Within r2SCAN, the Mössbauer hyperfine parameters of 193Ir in Ir3Te2Se6 [R-3, rhombohedral] is found to have a nuclear quadrupole splitting of Ir of -0.99 mm/s, an iridium electric field gradient (Vzz) of -5.84 ×10²¹ V/m² and an EFG asymmetry (Ir) of 0.78. Within r2SCAN with HSE06 band edges, barium-site yttrium (Y_Ba) in BaTaF7 [Pa-3, cubic] (Wyckoff position 4b at (0.5, 0.5, 0.5), most favourable chemical potential limit for the defect) (remark: further charges may be stable) is found to have a charge-state 0 formation energy (EF at the VB maximum) of 1.13 eV. amorphous B55C33N12 at 3.109 g/cm³ was studied in r2SCAN (remark: a learned potential made the glass), where its DC dielectric constant equals 14.926. Within r2SCAN+rVV10, Ba2MgPd [R3m, rhombohedral] is found to have a magnetic moment of 0.00 μB/atom.